Simulation summary

With HSE12s, we obtain for HgAl2Po4 (I-4) ((001)-plane biaxial strain: +3%, cell clamped out of plane) a calculated smallest direct gap of 0.804 eV.
Calculations on molybdenum disilicide (MoSi2) (P4/mmm) with PBEsol+SOC yield a density of states within about 0.2 eV of the Fermi level of 0.636 states/eV per atom.
With DFT (LDA), we obtain for IrTl2SbO8 (Cmmm) a density of states within about 0.4 eV of the Fermi level of 0.347 states/eV per atom.
With DFT-PBEsol, we obtain for TaMoCo5Ru (P4/mmm) a density of states within about 0.2 eV of the Fermi level of 0.923 states/eV per atom, a shear modulus (Hill average) of 159.5 GPa, a Young's modulus (Hill average) of 403.8 GPa, an elastic constant C11 of 436.7 GPa, an elastic constant C12 of 232.2 GPa and an elastic constant C13 of 201.4 GPa.
Calculations on La4Sc4Ge4CN (Cmmm) (uniaxially strained by +1.6% along [100]) with DFT (r2SCAN) yield a lattice constant a of 6.394 Å, a lattice constant b of 15.95 Å, a lattice constant c of 6.280 Å, a density of 5.454 g/cm³, a mean distance to the nearest neighbour of 2.566 Å and a shortest distance from Sc to its first shell of neighbours of 2.228 Å.
With DFT-PBEsol, we obtain for Fe7Pd9 (I4/mmm) ((110) biaxial strain, ε = +0.5%) (remark: not the ground state) a net magnetic moment of 0.24 μB per atom.
With DFT (r2SCAN), we obtain for Cs2KNiF6 (Fm-3m) a calculated band gap of 0.00 eV.
With DFT (r2SCAN), we obtain for ordered ZnS0.625Se0.25Te0.125 (P3m1) ((0001) biaxial strain, ε = +0.75%) a lattice constant a of 3.952 Å, a lattice constant c of 25.56 Å, a density of 4.655 g/cm³, a mean distance to the nearest neighbour of 2.373 Å, a shortest distance from S to its first shell of neighbours of 2.329 Å and a longest distance from S to its first shell of neighbours of 2.389 Å.
With LDA (VWN), we obtain for Cr3Co (Pm-3n) a net magnetic moment of 0.24 μB per atom.
Calculations on Mo4NiGaC2 (P-6m2) with mBEEF yield a reflectance at 589 nm of 57.32 %, a refractive index at 589 nm of 3.752, an extinction coefficient at 589 nm of 3.548, a refractive index at 193 nm of 1.975 and an extinction coefficient at 193 nm of 2.385.
Calculations on PbCdSTe (R3m) (at 1.5 GPa) with vdW-DF-cx yield a volume of 26.2 Å³ per atom.
With r2SCAN+D3(BJ), we obtain for C20H12As4S4 (C2/c) (remark: doubtful: two programs disagree under rVV10) a lattice constant a of 11.75 Å.
With hybrid DFT (HSE06), we obtain for Ni2In-type strontium hydride a calculated smallest direct gap of 3.955 eV.
With DFT (r2SCAN), we obtain for CdCoOS (P4/nmm) a volume of 16.0 Å³ per atom.
Calculations on ordered HgW0.5Mo0.5N2 (P-6m2) with DFT-PBEsol yield a density of states within about 0.2 eV of the Fermi level of 0.338 states/eV per atom.
Calculations on LiMgPtPb (F-43m) with hybrid DFT (HSE06) (remark: without LO-TO splitting) yield a highest zone-center phonon frequency of 312 cm⁻¹.